Simulation summary

[r²SCAN+rVV10 with HSE06 band edges] 1L-PtS2/1L-MoTeS: CBO (PtS2 relative to MoTeS) = 0.447 eV
[r²SCAN+rVV10 with HSE06 band edges] 1L-AlOCl/1L-WTe2: CBO (AlOCl relative to WTe2) = 2.14 eV
[r²SCAN+rVV10 with HSE06 band edges] SnSe2 on WSeTe (remark: unreliable, as it has next to no gap): CBO (SnSe2 relative to WSeTe) = -1.52 eV
[r²SCAN+rVV10 with HSE06 band edges] 1L-Sb2Te3/1L-Bi2Te3: CBO (Sb2Te3 relative to Bi2Te3) = 0.534 eV